Relaxed structures from a DFT study of the etch step (*GeH)(*Si)2Si(OH) + H2O(g) + H2O(g) → (*Si)2Si(OH)2 + *GeH2 + H2O(g) (H2O breaking the Si-Ge dimer bond, with a second H2O as the proton's relay) on Si0.5Ge0.5(100), with OH on each dimer's Si and H on its Ge, on alternate sides of the row

They can include metastable forms, forms that only their symmetry keeps from distorting, and reference structures, such as a clean host or a free molecule. Many lattices were held, and may come from another functional. Learned potentials proposed many of the starting structures, and made any amorphous part.

A slab (28 Ge, 28 H, 6 O and 28 Si atoms), relaxed in r2SCAN+rVV10 with the first 32 atoms held:
90
Lattice="11.0667 0 0 0 11.0667 0 0 0 27.5" pbc="T T F"
H 3.598 0.842 6.015
H 9.121 0.841 6.005
H 4.704 1.916 6.021
H 10.257 1.954 6.036
H 0.807 3.582 6.037
H 6.372 3.599 6.017
H 1.93 4.685 6.029
H 7.483 4.721 6.046
H 9.133 6.326 6.044
H 3.584 6.371 6
H 4.724 7.489 6.036
H 10.237 7.505 6.044
H 0.831 9.102 6.049
H 6.342 9.119 6.042
H 1.928 10.234 6.017
H 7.467 10.225 6.018
Ge 2.767 0 6.959
Ge 8.3 0 6.959
Si 0 2.767 6.959
Ge 5.533 2.767 6.959
Ge 2.767 5.533 6.959
Si 8.3 5.533 6.959
Si 0 8.3 6.959
Si 5.533 8.3 6.959
Si 1.383 1.383 8.343
Ge 6.917 1.383 8.343
Si 4.15 4.15 8.343
Ge 9.683 4.15 8.343
Si 1.383 6.917 8.343
Si 6.917 6.917 8.343
Ge 4.15 9.683 8.343
Ge 9.683 9.683 8.343
Si 2.719 2.814 9.672
Si 0.051 5.516 9.705
Ge 5.534 5.531 9.726
Ge 2.753 8.278 9.747
Si 8.257 8.302 9.688
Si 5.546 11.051 9.717
Ge 0.003 0.038 9.766
Ge 8.334 2.737 9.791
Ge 4.108 1.39 10.987
Ge 9.666 6.904 10.996
Si 1.367 4.132 11.134
Si 6.935 4.16 11.069
Si 1.394 9.692 11.076
Si 9.72 1.393 11.231
Ge 4.159 6.914 11.227
Ge 6.907 9.668 11.168
Ge 5.53 2.773 12.38
Si 8.279 5.54 12.365
Ge 11.06 8.308 12.402
Si 2.766 11.056 12.365
Si 0.039 2.763 12.57
Ge 2.717 5.499 12.629
Si 5.54 8.303 12.637
Ge 8.344 11.055 12.64
Si 1.443 1.288 13.821
Ge 9.644 4.229 13.85
Si 6.988 6.847 13.844
Si 4.087 9.766 13.829
Ge 6.832 1.426 13.941
Si 9.768 9.607 13.936
Ge 4.209 4.081 13.961
Ge 1.289 6.964 13.989
Si 5.011 0.417 15.125
Ge 3.262 2.154 15.143
Si 6.064 5.076 15.105
Ge 8.805 7.765 15.137
Ge 2.273 8.889 15.119
Si 0.497 10.596 15.088
Ge 7.785 3.32 15.156
Si 10.52 5.999 15.194
H 2.82 2.494 16.597
H 8.176 2.986 16.617
H 8.349 8.134 16.572
H 2.712 8.625 16.57
O 5.378 10.916 16.641
O 0.043 11.004 16.637
O 10.795 5.436 16.707
O 5.58 5.509 16.655
H 2.402 4.91 16.897
H 3.773 5.643 16.937
O 2.808 5.784 16.922
H 0.579 0.606 17.077
H 5.969 0.389 17.175
H 6.202 6.033 17.171
H 0.054 6.11 17.359
H 1.774 6.883 17.909
H 0.87 8.134 18.048
O 0.931 7.205 18.294

A slab (28 Ge, 28 H, 6 O and 28 Si atoms), relaxed in r2SCAN+rVV10 with the first 32 atoms held:
90
Lattice="11.0667 0 0 0 11.0667 0 0 0 27.5" pbc="T T F"
H 3.598 0.842 6.015
H 9.121 0.841 6.005
H 4.704 1.916 6.021
H 10.257 1.954 6.036
H 0.807 3.582 6.037
H 6.372 3.599 6.017
H 1.93 4.685 6.029
H 7.483 4.721 6.046
H 9.133 6.326 6.044
H 3.584 6.371 6
H 4.724 7.489 6.036
H 10.237 7.505 6.044
H 0.831 9.102 6.049
H 6.342 9.119 6.042
H 1.928 10.234 6.017
H 7.467 10.225 6.018
Ge 2.767 0 6.959
Ge 8.3 0 6.959
Si 0 2.767 6.959
Ge 5.533 2.767 6.959
Ge 2.767 5.533 6.959
Si 8.3 5.533 6.959
Si 0 8.3 6.959
Si 5.533 8.3 6.959
Si 1.383 1.383 8.343
Ge 6.917 1.383 8.343
Si 4.15 4.15 8.343
Ge 9.683 4.15 8.343
Si 1.383 6.917 8.343
Si 6.917 6.917 8.343
Ge 4.15 9.683 8.343
Ge 9.683 9.683 8.343
Si 2.73 2.787 9.674
Si 0.046 5.532 9.703
Ge 5.53 5.535 9.725
Ge 2.755 8.276 9.75
Si 8.279 8.294 9.687
Si 5.535 11.055 9.72
Ge 11.066 0.043 9.766
Ge 8.331 2.74 9.789
Ge 4.089 1.355 11.039
Ge 9.696 6.929 11.04
Si 1.365 4.128 11.085
Si 6.93 4.162 11.065
Si 1.395 9.698 11.071
Ge 6.916 9.669 11.126
Si 9.713 1.397 11.23
Ge 4.16 6.917 11.235
Ge 5.518 2.782 12.382
Si 8.268 5.557 12.358
Si 2.719 11.013 12.439
Si 0.042 2.792 12.531
Ge 0.024 8.372 12.464
Ge 2.703 5.458 12.59
Si 5.573 8.327 12.604
Ge 8.322 11.048 12.617
Si 1.416 1.344 13.821
Ge 9.636 4.244 13.828
Si 6.987 6.86 13.839
Ge 6.815 1.419 13.933
Si 4.125 9.735 13.855
Ge 4.206 4.091 13.967
Ge 1.312 6.937 13.968
Si 9.731 9.638 13.965
Si 4.991 0.432 15.143
Ge 7.742 3.346 15.122
Si 6.055 5.107 15.123
Si 11.058 0.07 15.204
Ge 3.248 2.178 15.155
Si 10.52 6.03 15.162
Ge 8.779 7.779 15.165
Ge 3.043 8.1 15.225
H 4.132 6.999 15.326
H 9.739 1.826 15.82
O 10.179 1.052 16.191
O 0.9 10.232 16.25
H 2.823 2.51 16.606
H 8.156 3.03 16.588
H 8.325 8.122 16.596
O 5.839 5.43 16.732
O 10.991 5.546 16.685
H 2.723 8.472 16.668
O 5.347 10.931 16.658
H 5.255 6.167 16.944
H 1.365 10.724 16.938
H 5.925 0.399 17.212
H 10.339 5.065 17.209
H 0.298 8.766 17.351
H 0.201 7.278 17.707
O 0.037 8.162 18.06

A slab (28 Ge, 28 H, 6 O and 28 Si atoms), relaxed in r2SCAN+rVV10 with the first 32 atoms held:
90
Lattice="11.0667 0 0 0 11.0667 0 0 0 27.5" pbc="T T F"
H 3.598 0.842 6.015
H 9.121 0.841 6.005
H 4.704 1.916 6.021
H 10.257 1.954 6.036
H 0.807 3.582 6.037
H 6.372 3.599 6.017
H 1.93 4.685 6.029
H 7.483 4.721 6.046
H 9.133 6.326 6.044
H 3.584 6.371 6
H 4.724 7.489 6.036
H 10.237 7.505 6.044
H 0.831 9.102 6.049
H 6.342 9.119 6.042
H 1.928 10.234 6.017
H 7.467 10.225 6.018
Ge 2.767 0 6.959
Ge 8.3 0 6.959
Si 0 2.767 6.959
Ge 5.533 2.767 6.959
Ge 2.767 5.533 6.959
Si 8.3 5.533 6.959
Si 0 8.3 6.959
Si 5.533 8.3 6.959
Si 1.383 1.383 8.343
Ge 6.917 1.383 8.343
Si 4.15 4.15 8.343
Ge 9.683 4.15 8.343
Si 1.383 6.917 8.343
Si 6.917 6.917 8.343
Ge 4.15 9.683 8.343
Ge 9.683 9.683 8.343
Si 2.721 2.808 9.671
Si 0.051 5.513 9.706
Ge 5.543 5.523 9.73
Ge 2.753 8.28 9.742
Si 8.257 8.301 9.686
Si 5.547 11.05 9.719
Ge 11.061 0.05 9.766
Ge 8.334 2.74 9.792
Ge 4.114 1.392 10.993
Ge 9.659 6.899 10.994
Si 1.36 4.117 11.132
Si 6.947 4.156 11.088
Si 1.395 9.705 11.058
Si 9.715 1.406 11.242
Ge 4.161 6.913 11.215
Ge 6.916 9.673 11.167
Ge 5.539 2.765 12.398
Si 8.295 5.535 12.392
Ge 11.048 8.332 12.368
Si 2.759 11.061 12.363
Si 0.031 2.768 12.598
Ge 2.723 5.481 12.598
Si 5.545 8.304 12.62
Ge 8.34 0.003 12.651
Si 1.436 1.278 13.838
Si 6.981 6.851 13.841
Si 4.096 9.764 13.807
Ge 9.649 4.238 13.921
Ge 1.278 6.958 13.904
Si 9.777 9.621 13.929
Ge 6.832 1.424 13.99
Ge 4.218 4.095 13.96
Si 4.945 0.454 15.12
Ge 3.232 2.194 15.142
Si 6.052 5.114 15.137
Ge 8.784 7.797 15.117
Ge 2.296 8.832 15.061
Si 0.534 10.547 15.094
Ge 7.762 3.335 15.199
Si 10.534 6.075 15.195
H 8.335 8.182 16.549
H 2.712 8.464 16.5
H 2.829 2.505 16.604
O 5.694 5.702 16.649
O 5.128 0.042 16.742
H 8.149 3 16.659
O 0.184 10.84 16.697
O 10.916 5.735 16.758
H 5.764 10.411 16.935
H 5.24 5.103 17.248
H 0.995 11.058 17.218
H 0.019 6.548 17.274
H 0.021 9.149 17.528
H 3.395 11.003 17.697
O 0.13 8.306 18.013
O 2.52 10.884 18.107
H 2.477 9.944 18.32
H 10.534 8.344 18.711

A slab (28 Ge, 28 H, 6 O and 28 Si atoms), relaxed in r2SCAN+rVV10 with the first 32 atoms held:
90
Lattice="11.0667 0 0 0 11.0667 0 0 0 27.5" pbc="T T F"
H 3.598 0.842 6.015
H 9.121 0.841 6.005
H 4.704 1.916 6.021
H 10.257 1.954 6.036
H 0.807 3.582 6.037
H 6.372 3.599 6.017
H 1.93 4.685 6.029
H 7.483 4.721 6.046
H 9.133 6.326 6.044
H 3.584 6.371 6
H 4.724 7.489 6.036
H 10.237 7.505 6.044
H 0.831 9.102 6.049
H 6.342 9.119 6.042
H 1.928 10.234 6.017
H 7.467 10.225 6.018
Ge 2.767 0 6.959
Ge 8.3 0 6.959
Si 0 2.767 6.959
Ge 5.533 2.767 6.959
Ge 2.767 5.533 6.959
Si 8.3 5.533 6.959
Si 0 8.3 6.959
Si 5.533 8.3 6.959
Si 1.383 1.383 8.343
Ge 6.917 1.383 8.343
Si 4.15 4.15 8.343
Ge 9.683 4.15 8.343
Si 1.383 6.917 8.343
Si 6.917 6.917 8.343
Ge 4.15 9.683 8.343
Ge 9.683 9.683 8.343
Si 2.721 2.809 9.671
Si 0.052 5.513 9.707
Ge 5.543 5.524 9.73
Ge 2.753 8.28 9.742
Si 8.257 8.301 9.686
Si 5.547 11.051 9.719
Ge 11.062 0.05 9.766
Ge 8.333 2.741 9.792
Ge 4.113 1.392 10.993
Ge 9.659 6.899 10.993
Si 1.362 4.118 11.132
Si 6.945 4.156 11.088
Si 1.395 9.705 11.06
Si 9.715 1.407 11.24
Ge 4.161 6.915 11.215
Ge 6.915 9.672 11.166
Ge 5.533 2.77 12.399
Si 8.292 5.537 12.39
Ge 11.047 8.331 12.369
Si 2.759 11.062 12.362
Ge 8.34 0.003 12.648
Si 0.034 2.766 12.596
Ge 2.725 5.482 12.6
Si 5.546 8.303 12.621
Si 1.438 1.28 13.84
Si 6.973 6.843 13.844
Si 4.097 9.766 13.806
Ge 9.654 4.241 13.913
Ge 1.279 6.959 13.906
Si 9.776 9.623 13.93
Ge 6.826 1.42 13.986
Ge 4.213 4.095 13.969
Si 4.939 0.457 15.124
Si 6.055 5.091 15.145
Ge 8.78 7.796 15.11
Ge 2.298 8.835 15.061
Si 0.534 10.549 15.095
Ge 3.227 2.198 15.152
Ge 7.772 3.328 15.186
Si 10.533 6.077 15.193
H 8.336 8.173 16.549
H 2.717 8.462 16.497
H 2.82 2.505 16.61
O 5.128 0.041 16.743
H 8.149 3.006 16.654
O 5.627 5.548 16.684
O 0.185 10.842 16.697
O 10.893 5.734 16.762
H 5.771 10.416 16.932
H 0.996 11.058 17.219
H 0.027 6.543 17.274
H 6.246 5.329 17.385
H 0.046 9.149 17.53
H 3.389 10.997 17.708
O 0.191 8.309 18.012
O 2.513 10.852 18.109
H 2.472 9.9 18.265
H 10.671 8.366 18.773

A slab (28 Ge, 28 H, 6 O and 28 Si atoms), relaxed in r2SCAN+rVV10 with the first 32 atoms held:
90
Lattice="11.0667 0 0 0 11.0667 0 0 0 27.5" pbc="T T F"
H 3.598 0.842 6.015
H 9.121 0.841 6.005
H 4.704 1.916 6.021
H 10.257 1.954 6.036
H 0.807 3.582 6.037
H 6.372 3.599 6.017
H 1.93 4.685 6.029
H 7.483 4.721 6.046
H 9.133 6.326 6.044
H 3.584 6.371 6
H 4.724 7.489 6.036
H 10.237 7.505 6.044
H 0.831 9.102 6.049
H 6.342 9.119 6.042
H 1.928 10.234 6.017
H 7.467 10.225 6.018
Ge 2.767 0 6.959
Ge 8.3 0 6.959
Si 0 2.767 6.959
Ge 5.533 2.767 6.959
Ge 2.767 5.533 6.959
Si 8.3 5.533 6.959
Si 0 8.3 6.959
Si 5.533 8.3 6.959
Si 1.383 1.383 8.343
Ge 6.917 1.383 8.343
Si 4.15 4.15 8.343
Ge 9.683 4.15 8.343
Si 1.383 6.917 8.343
Si 6.917 6.917 8.343
Ge 4.15 9.683 8.343
Ge 9.683 9.683 8.343
Si 2.721 2.809 9.671
Si 0.052 5.513 9.707
Ge 5.541 5.526 9.729
Ge 2.752 8.28 9.743
Si 8.258 8.301 9.686
Si 5.547 11.052 9.72
Ge 11.064 0.046 9.767
Ge 8.333 2.739 9.791
Ge 4.113 1.393 10.995
Ge 9.662 6.9 10.995
Si 1.362 4.118 11.132
Si 6.943 4.156 11.082
Si 1.395 9.701 11.066
Si 9.715 1.403 11.238
Ge 4.161 6.918 11.216
Ge 6.917 9.674 11.166
Ge 5.534 2.772 12.398
Si 8.292 5.533 12.382
Ge 11.048 8.327 12.381
Si 2.758 11.064 12.366
Si 0.033 2.761 12.591
Ge 2.724 5.485 12.6
Si 5.549 8.306 12.62
Ge 8.344 0 12.653
Si 1.435 1.28 13.842
Si 6.98 6.845 13.834
Si 4.103 9.77 13.809
Ge 9.647 4.229 13.898
Ge 1.275 6.947 13.923
Si 9.777 9.622 13.942
Ge 6.833 1.428 13.981
Ge 4.209 4.095 13.963
Si 4.954 0.454 15.115
Ge 3.231 2.199 15.143
Si 6.039 5.108 15.131
Ge 8.784 7.787 15.113
Ge 2.298 8.841 15.051
Si 0.531 10.555 15.11
Ge 7.763 3.342 15.189
Si 10.515 6.052 15.193
H 2.755 8.494 16.492
H 2.826 2.518 16.599
H 8.152 3.003 16.649
H 8.341 8.148 16.556
O 5.568 5.566 16.655
O 0.187 10.852 16.708
O 5.196 10.991 16.698
O 10.82 5.655 16.757
H 6.183 6.126 17.14
H 5.835 0.435 17.206
H 0.994 11.056 17.231
H 10.952 6.447 17.319
H 1.258 8.176 17.623
H 11.042 8.985 17.616
H 3.479 10.966 17.637
O 0.341 8.141 17.931
O 2.608 11.018 18.071
H 2.631 10.35 18.764

A slab (28 Ge, 28 H, 6 O and 28 Si atoms), relaxed in r2SCAN+rVV10 with the first 32 atoms held:
90
Lattice="11.0667 0 0 0 11.0667 0 0 0 27.5" pbc="T T F"
H 3.598 0.842 6.015
H 9.121 0.841 6.005
H 4.704 1.916 6.021
H 10.257 1.954 6.036
H 0.807 3.582 6.037
H 6.372 3.599 6.017
H 1.93 4.685 6.029
H 7.483 4.721 6.046
H 9.133 6.326 6.044
H 3.584 6.371 6
H 4.724 7.489 6.036
H 10.237 7.505 6.044
H 0.831 9.102 6.049
H 6.342 9.119 6.042
H 1.928 10.234 6.017
H 7.467 10.225 6.018
Ge 2.767 0 6.959
Ge 8.3 0 6.959
Si 0 2.767 6.959
Ge 5.533 2.767 6.959
Ge 2.767 5.533 6.959
Si 8.3 5.533 6.959
Si 0 8.3 6.959
Si 5.533 8.3 6.959
Si 1.383 1.383 8.343
Ge 6.917 1.383 8.343
Si 4.15 4.15 8.343
Ge 9.683 4.15 8.343
Si 1.383 6.917 8.343
Si 6.917 6.917 8.343
Ge 4.15 9.683 8.343
Ge 9.683 9.683 8.343
Si 2.719 2.814 9.672
Si 0.051 5.517 9.705
Ge 5.534 5.531 9.725
Ge 2.753 8.278 9.747
Si 8.257 8.302 9.689
Si 5.547 11.05 9.717
Ge 0.004 0.038 9.766
Ge 8.334 2.737 9.79
Ge 4.109 1.389 10.986
Ge 9.667 6.905 10.997
Si 1.366 4.133 11.134
Si 6.935 4.16 11.067
Si 1.394 9.691 11.076
Si 9.719 1.392 11.23
Ge 4.16 6.914 11.227
Ge 6.907 9.668 11.169
Ge 5.531 2.773 12.377
Si 8.28 5.539 12.363
Ge 11.06 8.308 12.405
Si 2.767 11.055 12.365
Si 0.037 2.764 12.568
Ge 2.717 5.5 12.628
Si 5.539 8.304 12.638
Ge 8.345 11.054 12.641
Si 1.441 1.287 13.817
Ge 9.642 4.229 13.849
Si 6.989 6.846 13.84
Si 4.085 9.764 13.832
Ge 6.832 1.426 13.94
Si 9.769 9.606 13.939
Ge 4.209 4.082 13.957
Ge 1.29 6.965 13.992
Si 5.009 0.418 15.123
Ge 3.261 2.155 15.136
Si 6.064 5.077 15.1
Ge 8.803 7.763 15.138
Ge 2.27 8.891 15.124
Si 0.496 10.6 15.09
Ge 7.783 3.32 15.156
Si 10.52 5.998 15.194
H 2.818 2.495 16.59
H 8.17 2.989 16.618
O 5.581 5.517 16.649
H 8.343 8.127 16.573
H 2.71 8.627 16.576
O 5.375 10.924 16.642
O 0.048 11.02 16.637
O 10.789 5.428 16.704
H 2.425 4.886 16.861
H 3.781 5.643 16.901
O 2.814 5.768 16.867
H 0.565 0.647 17.058
H 5.939 0.416 17.185
H 6.195 6.061 17.154
H 0.064 6.091 17.36
H 1.796 6.835 17.89
H 0.904 8.088 18.084
O 0.963 7.152 18.302

A slab (28 Ge, 28 H, 6 O and 28 Si atoms), relaxed in r2SCAN+rVV10 with the first 32 atoms held:
90
Lattice="11.0667 0 0 0 11.0667 0 0 0 27.5" pbc="T T F"
H 3.598 0.842 6.015
H 9.121 0.841 6.005
H 4.704 1.916 6.021
H 10.257 1.954 6.036
H 0.807 3.582 6.037
H 6.372 3.599 6.017
H 1.93 4.685 6.029
H 7.483 4.721 6.046
H 9.133 6.326 6.044
H 3.584 6.371 6
H 4.724 7.489 6.036
H 10.237 7.505 6.044
H 0.831 9.102 6.049
H 6.342 9.119 6.042
H 1.928 10.234 6.017
H 7.467 10.225 6.018
Ge 2.767 0 6.959
Ge 8.3 0 6.959
Si 0 2.767 6.959
Ge 5.533 2.767 6.959
Ge 2.767 5.533 6.959
Si 8.3 5.533 6.959
Si 0 8.3 6.959
Si 5.533 8.3 6.959
Si 1.383 1.383 8.343
Ge 6.917 1.383 8.343
Si 4.15 4.15 8.343
Ge 9.683 4.15 8.343
Si 1.383 6.917 8.343
Si 6.917 6.917 8.343
Ge 4.15 9.683 8.343
Ge 9.683 9.683 8.343
Si 2.719 2.811 9.674
Si 0.047 5.519 9.704
Ge 5.539 5.528 9.722
Ge 2.756 8.276 9.747
Si 8.253 8.305 9.691
Si 5.548 11.049 9.717
Ge 0.003 0.041 9.762
Ge 8.336 2.735 9.793
Ge 4.111 1.385 10.989
Ge 9.662 6.907 10.998
Si 1.358 4.131 11.13
Si 6.938 4.159 11.069
Si 1.397 9.698 11.067
Si 9.719 1.387 11.235
Ge 4.169 6.911 11.224
Ge 6.904 9.672 11.177
Ge 5.536 2.77 12.376
Si 8.277 5.54 12.371
Ge 11.047 8.334 12.388
Si 2.769 11.05 12.367
Si 0.034 2.76 12.572
Ge 2.719 5.495 12.61
Si 5.538 8.304 12.647
Ge 8.349 11.051 12.655
Si 1.445 1.284 13.813
Si 4.072 9.753 13.846
Ge 6.835 1.43 13.948
Ge 4.197 4.069 13.945
Ge 9.635 4.227 13.86
Si 6.991 6.847 13.854
Ge 1.302 6.995 13.938
Si 9.78 9.61 13.959
Si 5.012 0.411 15.117
Ge 3.267 2.14 15.132
Si 6.014 5.099 15.104
Si 0.485 10.642 15.132
Ge 7.754 3.343 15.173
Si 10.571 6.011 15.154
Ge 8.819 7.75 15.155
Ge 2.245 8.899 15.153
O 0.099 0.086 16.644
H 2.859 2.444 16.598
H 8.151 3.004 16.634
O 5.439 5.571 16.611
H 8.371 8.107 16.594
H 2.671 8.527 16.585
O 5.381 10.91 16.633
O 11.012 5.478 16.664
H 0.13 1.05 16.815
H 0.905 5.588 16.874
H 11.02 3.657 17.047
H 3.463 5.544 16.991
H 2.625 4.268 17.146
H 5.998 6.176 17.111
H 5.882 0.432 17.206
O 2.565 5.232 17.192
O 0.173 2.765 17.386
H 10.911 2.763 18.29

A slab (28 Ge, 26 H, 5 O and 28 Si atoms), relaxed in r2SCAN+rVV10 with the first 32 atoms held:
87
Lattice="11.0667 0 0 0 11.0667 0 0 0 27.5" pbc="T T F"
H 3.598 0.842 6.015
H 9.121 0.841 6.005
H 4.704 1.916 6.021
H 10.257 1.954 6.036
H 0.807 3.582 6.037
H 6.372 3.599 6.017
H 1.93 4.685 6.029
H 7.483 4.721 6.046
H 9.133 6.326 6.044
H 3.584 6.371 6
H 4.724 7.489 6.036
H 10.237 7.505 6.044
H 0.831 9.102 6.049
H 6.342 9.119 6.042
H 1.928 10.234 6.017
H 7.467 10.225 6.018
Ge 2.767 0 6.959
Ge 8.3 0 6.959
Si 0 2.767 6.959
Ge 5.533 2.767 6.959
Ge 2.767 5.533 6.959
Si 8.3 5.533 6.959
Si 0 8.3 6.959
Si 5.533 8.3 6.959
Si 1.383 1.383 8.343
Ge 6.917 1.383 8.343
Si 4.15 4.15 8.343
Ge 9.683 4.15 8.343
Si 1.383 6.917 8.343
Si 6.917 6.917 8.343
Ge 4.15 9.683 8.343
Ge 9.683 9.683 8.343
Si 2.728 2.791 9.674
Si 0.046 5.529 9.706
Ge 5.536 5.53 9.724
Ge 2.756 8.275 9.749
Si 8.277 8.294 9.686
Si 5.531 11.059 9.718
Ge 11.064 0.045 9.766
Ge 8.332 2.74 9.791
Ge 4.092 1.368 11.038
Ge 9.692 6.928 11.037
Si 1.361 4.119 11.094
Si 6.934 4.162 11.07
Si 1.398 9.702 11.067
Ge 6.916 9.674 11.121
Si 9.715 1.399 11.234
Ge 4.162 6.911 11.228
Ge 5.523 2.784 12.39
Si 8.282 5.547 12.366
Si 2.722 11.023 12.431
Ge 0.02 8.375 12.451
Si 0.046 2.779 12.553
Ge 2.71 5.453 12.586
Si 5.576 8.322 12.592
Ge 8.312 11.056 12.612
Si 1.42 1.319 13.848
Ge 9.633 4.225 13.85
Si 6.978 6.849 13.832
Si 4.14 9.749 13.829
Ge 6.827 1.432 13.941
Ge 1.301 6.927 13.943
Si 9.725 9.644 13.945
Ge 4.203 4.087 13.975
Si 5.004 0.433 15.135
Ge 7.756 3.338 15.147
Si 6.053 5.097 15.119
Ge 8.786 7.776 15.128
Si 10.994 0.091 15.223
Ge 3.253 2.171 15.166
Si 10.515 6.019 15.161
Ge 2.994 8.156 15.186
H 4.041 7.123 15.625
O 9.855 1.12 15.828
H 10.156 1.759 16.483
H 2.495 8.717 16.535
H 1.453 9.998 16.463
H 2.84 2.503 16.619
H 8.107 3.061 16.628
H 8.347 8.114 16.577
O 0.662 10.544 16.559
O 5.365 10.916 16.646
O 5.675 5.499 16.687
O 10.833 5.451 16.688
H 6.129 6.265 17.052
H 5.865 0.431 17.226
H 0.132 6.075 17.321

A slab (28 Ge, 26 H, 5 O and 28 Si atoms), relaxed in r2SCAN+rVV10 with the first 32 atoms held:
87
Lattice="11.0667 0 0 0 11.0667 0 0 0 27.5" pbc="T T F"
H 3.598 0.842 6.015
H 9.121 0.841 6.005
H 4.704 1.916 6.021
H 10.257 1.954 6.036
H 0.807 3.582 6.037
H 6.372 3.599 6.017
H 1.93 4.685 6.029
H 7.483 4.721 6.046
H 9.133 6.326 6.044
H 3.584 6.371 6
H 4.724 7.489 6.036
H 10.237 7.505 6.044
H 0.831 9.102 6.049
H 6.342 9.119 6.042
H 1.928 10.234 6.017
H 7.467 10.225 6.018
Ge 2.767 0 6.959
Ge 8.3 0 6.959
Si 0 2.767 6.959
Ge 5.533 2.767 6.959
Ge 2.767 5.533 6.959
Si 8.3 5.533 6.959
Si 0 8.3 6.959
Si 5.533 8.3 6.959
Si 1.383 1.383 8.343
Ge 6.917 1.383 8.343
Si 4.15 4.15 8.343
Ge 9.683 4.15 8.343
Si 1.383 6.917 8.343
Si 6.917 6.917 8.343
Ge 4.15 9.683 8.343
Ge 9.683 9.683 8.343
Si 2.727 2.791 9.673
Si 0.046 5.529 9.705
Ge 5.535 5.531 9.724
Ge 2.756 8.275 9.747
Si 8.278 8.294 9.687
Si 5.531 11.058 9.718
Ge 11.064 0.046 9.766
Ge 8.333 2.741 9.791
Ge 4.092 1.367 11.035
Ge 9.691 6.926 11.038
Si 1.358 4.119 11.093
Si 6.935 4.163 11.071
Si 1.398 9.701 11.066
Ge 6.917 9.675 11.121
Si 9.714 1.4 11.235
Ge 4.161 6.913 11.227
Ge 5.522 2.783 12.387
Si 8.279 5.551 12.37
Ge 0.021 8.373 12.449
Si 2.72 11.025 12.429
Si 0.043 2.782 12.555
Ge 2.711 5.45 12.582
Si 5.58 8.319 12.592
Ge 8.314 11.057 12.613
Si 1.42 1.322 13.848
Si 6.977 6.85 13.84
Si 4.146 9.755 13.822
Ge 6.827 1.435 13.941
Ge 9.632 4.23 13.854
Ge 1.292 6.914 13.94
Si 9.728 9.643 13.943
Ge 4.209 4.093 13.971
Si 5.003 0.437 15.136
Si 6.068 5.088 15.131
Ge 8.777 7.789 15.136
Si 10.998 0.089 15.221
Ge 3.254 2.178 15.161
Ge 7.763 3.332 15.157
Si 10.499 6.03 15.171
Ge 2.985 8.16 15.166
H 4.05 7.121 15.573
O 9.859 1.113 15.835
H 10.159 1.739 16.503
H 2.521 8.693 16.54
H 1.474 10.011 16.459
H 2.84 2.509 16.615
H 8.112 3.052 16.636
H 8.35 8.135 16.581
O 0.669 10.535 16.553
O 5.356 10.914 16.646
O 5.821 5.445 16.732
O 10.819 5.476 16.702
H 5.221 6.176 16.914
H 5.85 0.425 17.235
H 10.882 6.133 17.402

A slab (28 Ge, 26 H, 5 O and 28 Si atoms), relaxed in r2SCAN+rVV10 with the first 32 atoms held:
87
Lattice="11.0667 0 0 0 11.0667 0 0 0 27.5" pbc="T T F"
H 3.598 0.842 6.015
H 9.121 0.841 6.005
H 4.704 1.916 6.021
H 10.257 1.954 6.036
H 0.807 3.582 6.037
H 6.372 3.599 6.017
H 1.93 4.685 6.029
H 7.483 4.721 6.046
H 9.133 6.326 6.044
H 3.584 6.371 6
H 4.724 7.489 6.036
H 10.237 7.505 6.044
H 0.831 9.102 6.049
H 6.342 9.119 6.042
H 1.928 10.234 6.017
H 7.467 10.225 6.018
Ge 2.767 0 6.959
Ge 8.3 0 6.959
Si 0 2.767 6.959
Ge 5.533 2.767 6.959
Ge 2.767 5.533 6.959
Si 8.3 5.533 6.959
Si 0 8.3 6.959
Si 5.533 8.3 6.959
Si 1.383 1.383 8.343
Ge 6.917 1.383 8.343
Si 4.15 4.15 8.343
Ge 9.683 4.15 8.343
Si 1.383 6.917 8.343
Si 6.917 6.917 8.343
Ge 4.15 9.683 8.343
Ge 9.683 9.683 8.343
Si 2.73 2.787 9.676
Si 0.048 5.528 9.703
Ge 5.532 5.535 9.726
Ge 2.756 8.276 9.749
Si 8.28 8.291 9.688
Si 5.532 11.055 9.718
Ge 11.065 0.046 9.767
Ge 8.331 2.743 9.788
Ge 4.09 1.355 11.041
Ge 9.698 6.924 11.039
Si 1.366 4.125 11.09
Si 6.933 4.164 11.068
Si 1.397 9.7 11.068
Ge 6.912 9.668 11.121
Si 9.712 1.404 11.23
Ge 4.159 6.916 11.234
Ge 5.52 2.782 12.381
Si 8.277 5.551 12.366
Si 2.719 11.014 12.441
Si 0.043 2.791 12.544
Ge 0.025 8.372 12.456
Ge 2.703 5.46 12.59
Si 5.572 8.325 12.602
Ge 8.31 11.058 12.602
Si 1.414 1.333 13.834
Si 6.981 6.852 13.838
Ge 6.821 1.429 13.933
Ge 9.64 4.241 13.853
Si 4.13 9.738 13.855
Si 9.719 9.65 13.931
Ge 4.21 4.093 13.964
Ge 1.307 6.935 13.965
Si 4.999 0.438 15.137
Ge 7.756 3.333 15.149
Si 6.063 5.094 15.13
Ge 8.779 7.795 15.131
Si 11.057 0.032 15.201
Ge 3.252 2.179 15.152
Si 10.509 6.044 15.172
Ge 3.046 8.094 15.211
H 4.145 7.001 15.303
H 10.006 1.921 15.938
O 10.176 1.008 16.195
O 0.842 10.094 16.195
H 2.834 2.505 16.608
H 8.147 3.005 16.613
H 8.346 8.143 16.574
O 5.817 5.44 16.732
O 10.822 5.487 16.702
H 2.759 8.45 16.67
O 5.359 10.951 16.661
H 5.203 6.162 16.907
H 1.38 10.517 16.874
H 5.924 0.444 17.202
H 10.998 6.149 17.378
